Computed values

- gas-phase dissociative electron attachment e⁻ + Sn(dmamp) → Sn + dmamp⁻, dmamp: 1-dimethylamino-2-methyl-2-propoxo: PBE0-D3(BJ)//ωB97X-D3(BJ) (remark: not checked against measurements; an atom's spin-orbit lowering may be too small) thermochemical threshold E<sub>th</sub>(0 K) 1.84 eV
- hexagonal lanthanum oxide, vacant La site, charge -2, spin 1/2, about Cs symmetry, nucleus: La with 7 O at 2.31 to 2.79 Å, 2.73 Å from the atom with the most spin, mean of 2 alike: r2SCAN on HSE06 geometries (remark: this charge is never the stable one; the state is in doubt) atomic spin population (Voronoi partitioning) 0.000 electrons
- a single Ru adatom on Cu(111) with Pb in a quarter of its top layer: RPBE (remark: the same calculation in r2SCAN+rVV10 missed its lab check on metal adatoms; the adatom is metastable, as it's lower once it enters or rearranges the surface; functionals disagree on its spin; the added element's arrangement is assumed) adatom adsorption energy E<sub>ads</sub> (gas-phase atom as zero, negative if bound) -3.585 eV
- amorphous Si<sub>3</sub>N<sub>4</sub> with surface densities of 4.3 NH<sub>2</sub> and 4.3 NH per nm², reaction C5H7O2* + H2 → Hacac + H* at a full inhibitor layer of acetylacetone (enol) (bound by Hacac + NH2* → C5H7O2* + NH3; 3.4 per nm²), at a gas pressure of 10 Pa, in a 1.16 nm² simulation cell: transition-state theory on HSE06-D3(BJ)//r2SCAN+rVV10 (remark: r2SCAN+rVV10 missed its lab check on layers' densities and losses; its edge-sharing tetrahedra may be unusually reactive; one patch of a glass that a learned potential made; the slab has a lower form) E<sub>a</sub>,des of the gaseous product at 250 °C (Arrhenius) 0.56 eV, 250 °C desorption rate constant of the gaseous product, as log10(k/s⁻¹) 11.7
- gas-phase dissociative ionization e⁻ + pyridine → C5H4N (SMILES [c]1ccncc1) + H⁺ + 2 e⁻: ωB97M-V//ωB97X-D3(BJ) thermochemical threshold E<sub>th</sub>(0 K) 18.25 eV
- nickel monosilicide (space group Pnma, no. 62), vacant Si site: r2SCAN + defect scattering theory (remark: not checked against measurements) Δρ<sub>0</sub>,avg/c in the dilute limit 13.1 μΩ cm per at.%, dρ_0,a/dc (c → 0) 11.6 μΩ cm per at.%, dilute-limit defect resistivity per at.% for current along b 12.9 μΩ cm per at.%, c-axis residual resistivity per atomic percent in the dilute limit 15.0 μΩ cm per at.%
- anatase-type TiO<sub>2</sub> containing 1 interstitial H and 1 Ti-site Ga for every 16 formula units, minimum-energy configuration among those examined, symmetry P1, at zero applied stress, ideal anatase axes ordered a ≤ b: GGA-PBEsol (remark: the same calculation in r2SCAN+rVV10 missed its lab check) soft TO mode frequency for E ∥ a 132 cm⁻¹, soft phonon frequency for polarization along b 235 cm⁻¹, soft-mode wavenumber along c 312 cm⁻¹, soft-mode fraction of the ionic dielectric tensor component ε<sub>ion</sub>,aa 0.11, soft-mode fraction of the ionic dielectric constant along b 0.45, fractional soft-mode contribution to ε<sub>ion</sub> along c 0.12
- dinickel silicide (space group Pnma, no. 62), one H atom captured by the Si monovacancy, H adjacent to 5 Ni: RPBE on rescaled r2SCAN geometries (remark: not checked against measurements) binding energy E<sub>b</sub> between the vacancy and the H interstitial (zero-point vibrations omitted, positive if binding is favourable) 1.04 eV, vacancy trap binding energy for the hydrogen interstitial (attraction positive, r2SCAN ZPVE included) 1.05 eV
- amorphous InGaO_x (In/Ga = 1/2), Ga atom (bonded to 4 O; 3.71 Å from the defect) at an O vacancy (charge 0; the missing O was bonded to 1 In and 2 Ga; nearest metals Ga at 1.6 Å, Ga at 1.7 Å, In at 2.2 Å, In at 3.3 Å and Ga at 3.5 Å): r2SCAN meta-GGA (remark: not checked against measurements; a learned potential made the glass; with the core hole its sign may differ) Ga 1s binding energy shift without final-state effects, relative to the Ga average in the defect-free film 0.17 eV, Ga 1s binding energy shift in the initial-state approximation, relative to the same atom without the defect -0.10 eV
- SiH<sub>2</sub> on Mo(110): r2SCAN+rVV10//rev-vdW-DF2 (remark: the same calculation in rev-vdW-DF2 missed its lab check) ΔE<sub>form</sub> (ref. SiH<sub>4</sub>(g) and H<sub>2</sub>(g)) -2.00 eV
- gaseous GeCl4(NH3), name: amminetetrachlorogermanium: binary-encounter-Bethe (BEB) theory on Hartree-Fock orbitals with an ωB97M-V threshold (remark: not checked against measurements) maximum total electron ionization cross section σ<sub>max</sub> 18.0 Å², energy of the electron-impact ionisation cross-section maximum 71 eV
- isolated neutral Ca–Cd diatomic system, lowest-lying state found, taken as positive with the positive pole at Cd: scalar-relativistic r2SCAN dipole moment μ at an interatomic distance of 0.6 Å -3.84 D, dipole moment μ at an interatomic distance of 0.7 Å -3.03 D, dipole moment μ at an interatomic distance of 0.8 Å -3.07 D, dipole moment μ at an interatomic distance of 0.9 Å -3.77 D, dipole moment μ at an interatomic distance of 1 Å -4.72 D, dipole moment μ at an interatomic distance of 1.1 Å -5.60 D
- a-HfO<sub>2</sub>/a-In<sub>3</sub>GaZn<sub>2</sub>O<sub>8</sub> stack, model's only Zn atom bonded to three O in the amorphous In3GaZn2O8 in a stack: PBEsol on HSE06 geometries (remark: atoms' shifts narrowly missed their lab check; one small model of the interface) Zn 2p binding energy shift without final-state screening, with zero at the mean line inside the amorphous In<sub>3</sub>GaZn<sub>2</sub>O<sub>8</sub> film 0.89 eV
- the fcc Cu(111) / C40 NbSi2(0001) junction, listed from the bottom up, matched at 4:1 surface cells, strained by up to 2.7%, each crystal's close-packed rows turned from the last one's by 28°: r2SCAN meta-GGA (remark: this method missed its lab check; an idealized interface; it has moments that may be an artifact) interfacial work of adhesion, NbSi<sub>2</sub> overlayer on Cu 3.26 J/m^2
- interstitial H in amorphous In-Ga-O with an In/Ga atomic ratio of 2/1, independent structural model 6 with 180 atoms: HSE06 + transition-state theory with r2SCAN prefactors (remark: a learned potential made the glass; the activation energy is too high, to judge by measurements) diffusion activation energy of the defect (charge state +1, 100–400 °C) 1.42 eV, log10 of the diffusion prefactor in cm²/s (charge +1, 100 to 400 °C) -1.1
- amorphous SiO<sub>2</sub> slab bearing 4.1 OH per square nanometer of surface, band of the bend of OH bonded to Si (mixed with the Si-O stretch of OH bonded to Si; motion of the slab's own bonds; the 4th highest in wavenumber of 4 such; one mode per cell) at the reacting site before the step O-H* + SiMe3(NMe2) → O-SiMe2(NMe2)* + CH4, cell area 1.5 nm²: GGA-PBEsol (remark: not checked against measurements; one small patch, and a learned potential made the glass; less sure, as it couples to atoms that were held; rough, from few k-points) integrated IR absorption intensity per cell, summed over both in-plane polarisations 360 km/mol
- a Si dangling bond (backed by three O) near the interface of SiO2 on the polar faces of 4H-SiC, 4.6 Å into the amorphous SiO2 from interface 1, the Si face, (0001), of 4H-SiC against SiO2, total charge 0, reaction: Si• + HF → Si-F + H: LC-ωPBE + transition-state theory with a kT/h prefactor (remark: one path at one site in one model; the released atom ends up bonded, not free; an end point may not be fully relaxed; more than one step, with one saddle converged; the reactants have a lower arrangement; not checked against measurements) log10 k<sub>f</sub> (k<sub>f</sub> in s⁻¹, ZPE-corrected) at 125 °C 3.2, log10 k<sub>f</sub> (k<sub>f</sub> in s⁻¹, ZPE-corrected) at 400 °C 7.4
- fragmentation of adsorbed SiI<sub>3</sub>OCH<sub>3</sub> into CH<sub>3</sub>O and SiI<sub>3</sub> adspecies on Si-terminated TaSi<sub>2</sub>(10-12): r2SCAN+rVV10//rev-vdW-DF2 (remark: the same calculation in rev-vdW-DF2 missed its lab check; the path may rise further; only an estimate, as no saddle converged; further bonds break past the saddle) forward activation barrier from the adsorbed reactant 0.42 eV, apparent activation barrier, referenced to the gas-phase reactant -0.29 eV
- wurtzite AlN with B on 16.7% of the cation sites, (0001) film at 0% biaxial strain, one quasi-random Al40B8N48 cell: HSE06 on r2SCAN+rVV10 geometries (remark: this method missed its lab check) calculated electronic band gap (counting any defect levels) 5.76 eV
- diamond cubic silicon (space group Fd-3m, no. 227), Fe-H pair (Fe<sub>i</sub>–H<sub>i</sub>), charge +2, spin 3/2, about Cs symmetry, nucleus: H with 2 Si at 1.59 to 1.60 Å, part of the defect, 3.39 Å from the atom with the most spin: r2SCAN on HSE06 geometries isotropic hyperfine constant a of the ¹H nucleus 0.44 MHz, T(¹H) (A∥ = A<sub>iso</sub> + 2T) 1.48 MHz, atomic spin population (Voronoi partitioning) 0.002 electrons
- non-crystalline In–Ga–Zn oxide with [In]:[Ga]:[Zn] = 1:3:6, O atom (bonded to 1 In, 1 Ga and 2 Zn; 2.41 Å from the defect) at an O vacancy holding one H (charge -1; as H on metal; the missing O was bonded to 2 In, 1 Ga and 1 Zn; nearest metals In at 2.0 Å, Zn at 2.0 Å, Ga at 2.5 Å, In at 2.6 Å and Zn at 3.1 Å): r2SCAN meta-GGA (remark: not checked against measurements; a learned potential made the glass; the structure isn't a minimum in HSE06; metals trap two of the electrons, and in HSE06 such forms are almost never as stable as charge +1; includes a lasting rearrangement of the glass; without the cell's charged background, about 0.2 eV higher per unit of positive charge; with the core hole its sign may differ) O 1s binding energy shift without final-state effects, relative to the O average in the defect-free film -0.24 eV, O 1s binding energy shift in the initial-state approximation, relative to the same atom without the defect 0.13 eV
- non-crystalline In–Ga–Zn oxide with [In]:[Ga]:[Zn] = 2:1:2, Zn atom (with a share of the trapped electrons; neighbours O at 1.96, 1.99 and 2.08 Å; nearest metal Zn at 2.46 Å; 2.44 Å from the defect) at interstitial H (charge -1; as a hydroxyl; nearest metals Ga at 2.4 Å, Zn at 2.4 Å, Zn at 2.6 Å, Zn at 2.7 Å and Zn at 2.9 Å): HSE06 ΔSCF on r2SCAN geometries (remark: not checked against measurements; a learned potential made the glass; metals trap two of the electrons, and in HSE06 such forms are almost never as stable as charge +1; includes a lasting rearrangement of the glass; without the cell's charged background, about 0.2 eV higher per unit of positive charge) Zn 2p BE shift vs. mean Zn BE of the defect-free film 0.26 eV
- outdiffusion of oxygen at the Al<sub>3</sub>Ta(110) surface with Al termination, O coverage 10.0 nm⁻² (7 per cell), least strongly bound atom, lowest-energy site at depth 2.15–5 Å → lowest-energy subsurface site at depth ≤ 2.15 Å, others stay on the surface: RPBE + harmonic transition-state theory on rescaled rev-vdW-DF2 geometries and vibrations (remark: not checked against measurements) log10 k (k in s⁻¹) at 200 °C 11.2, log10 k (k in s⁻¹) at 300 °C 11.4, log10 k (k in s⁻¹) at 400 °C 11.6
- a-InGaZnO<sub>4</sub> obtained at a quenching rate of 3 K ps⁻¹, O atom (bonded to 2 In and 1 Ga; to 1 In and 1 Ga without the defect; 3.52 Å from the defect) at an O vacancy (charge +2; the missing O was bonded to 2 In, 1 Ga and 1 Zn; nearest metals In at 2.3 Å, Zn at 2.4 Å, In at 2.4 Å, Ga at 2.7 Å and Zn at 3.2 Å): HSE06 on r2SCAN geometries (remark: such values missed their lab check; a learned potential made the glass) ¹⁷O quadrupolar coupling constant C_Q 5.98 MHz
- polar orthorhombic (Pca21) Hf<sub>0.5</sub>Zr<sub>0.5</sub>O<sub>2</sub>, (011) film, +3% biaxial strain, Hf<sub>16</sub>Zr<sub>16</sub>O<sub>64</sub> SQS cell, single domain, axis 1 = long axis, axis 3 ∥ P (fluorite reference): r2SCAN+rVV10 (remark: not checked against measurements) piezoelectric modulus d<sub>33</sub>,f of a laterally clamped film along the surface normal -3.87 pm/V
- (0001)-oriented wurtzite Al<sub>0.67</sub>Sc<sub>0.33</sub>N between shorted (111)-oriented aluminum electrodes, 8 cation planes thick, ordered alloy with zigzag chains of the rarer cation, fcc Al strained to fit the film, abrupt single-domain model, with 1/3 N removed for each outermost cation at its top interface, polarized away from the top interface, planes counted from the interface that the polarization points away from: r2SCAN+rVV10 (remark: not checked against measurements) LDOS at E<sub>F</sub> (cation plane 7) 0.0090 per eV per cation, LDOS at E<sub>F</sub> (cation plane 8) 0.064 per eV per cation
- Ti(N(CH3)2)4 adsorbed on Si-terminated TiSi(210) (axes b < c < a): detailed balance with unit sticking on optB88-vdW//rev-vdW-DF2 (remark: the same calculation in rev-vdW-DF2 missed its lab check on binding energies; some starts fell apart, so it may be short-lived) log10(k<sub>d</sub>/s⁻¹) for desorption at 200 °C 1.1, log10(k<sub>d</sub>/s⁻¹) for desorption at 300 °C 4.7, log10(k<sub>d</sub>/s⁻¹) for desorption at 400 °C 7.2
- gaseous nBu, name: butyl radical: binary-encounter-Bethe (BEB) theory on Hartree-Fock orbitals with an ωB97M-V threshold (remark: not checked against measurements) electron-impact ionisation rate coefficient for Maxwellian electrons at kT = 2 eV 2.7e-16 m³/s, electron-impact ionisation rate coefficient for Maxwellian electrons at kT = 3 eV 2e-15 m³/s, electron-impact ionisation rate coefficient for Maxwellian electrons at kT = 5 eV 1.3e-14 m³/s, electron-impact ionisation rate coefficient for Maxwellian electrons at kT = 10 eV 7.1e-14 m³/s
- decomposition CH<sub>3</sub>CHCH* → CH<sub>2</sub>CHCH* + H* over Si-terminated PtSi(011), indexed with b < a < c: r2SCAN+rVV10//rev-vdW-DF2 (remark: not checked against measurements) reaction energy at infinite separation of the adsorbed species -0.90 eV
- gas-phase S⁺ formation via e⁻ + PtS → Pt + S⁺ + 2e⁻: CCSD(T)//ωB97X-D3(BJ) (remark: not checked against measurements; includes a large, rough spin-orbit shift; a ground state's spin is unsure) thermochemical threshold E<sub>th</sub>(0 K) 14.25 eV
- the reaction NH3* + Cl* → NH2* + HCl* on Si-terminated ZrSi2(021) (axes c < a < b): optB88-vdW//rev-vdW-DF2 (remark: the same calculation in rev-vdW-DF2 missed its lab check) E<sub>TS</sub> − E<sub>IS</sub>, with the reactants adsorbed separately as the initial state 1.27 eV
- gas-phase reaction NHCHCHNH → NHCHCHN + H: optB88-vdW//PBE0-D3(BJ) molar enthalpy of reaction at 298 K 374.7 kJ/mol